Al3Zn2 [No. 164], point defect Ga_Al (next to 6 Al and 6 Zn), substitution level 1/21; HSE06; near-Fermi-level density of states (DOS, window half-width ≈ 0.4 eV): 0.304 states/eV per atom
PRhTa [No. 157], neutral point defect C_i, simulation box of 27 atoms; PBEsol (remark: doubtful: the average over energy may be far from the value at the Fermi level itself, and can even change the other way); near-Fermi-level density of states (DOS, window half-width ≈ 0.4 eV): 0.450 states/eV per atom